According to revPBE+D3(BJ), Ge substituting for P in Al3PSb2 (Cm) (1 in 5) (remark: doubtful) has a substitution energy of 1.68 eV.
According to PBE, the (001) surface of rutile GeO2 (P42/mnm) (7.3 Å film) has a calculated band gap of 0.46 eV. In the lab, bulk GeO2 (rutile, P42/mnm) shows a band gap of 4.68 eV.